Simulation summary

Al3 Cu1 Ti2 (space group R$\bar{3}$m) | r²SCAN | C$_{11}$ 252 GPa | C$_{12}$ 57.3 GPa | C$_{13}$ 63.9 GPa | C$_{33}$ 271 GPa | C$_{44}$ 87.4 GPa | C$_{14}$ -7.3 GPa
Hf1 In5 Rh6 (space group Cmmm) | r²SCAN (remark: metallic, and in good metals electrons carry most of the heat) | Pugh's ductility index (B/G) 2.54 | compressional wave velocity 4.83 km/s | S-wave velocity V$_S$ 2.45 km/s | average sound velocity 2.75 km/s | Debye temperature (Θ$_D$) 321 K | minimal lattice thermal conductivity (k$_{min}$) 0.83 W m-1 K-1